Simulation summary

compound; symmetry; functional; formation energy [eV atom⁻¹]
calcium monophosphide (CaP); #189; DFT (r2SCAN); -1.28
AgBi5Nb4O18; Cm; r2SCAN+rVV10; -2.15
Co8Fe; #139; DFT (r2SCAN); -0.05
LaNa3O3; #162; DFT (r2SCAN); -2.12